Simulation summary

| Formula | Space group | Functional | Volume per atom [Å3/atom] |
|---|---|---|---|
| trigonal NiTa2S4 | P-3m1 | r2SCAN+rVV10 | 16.5 |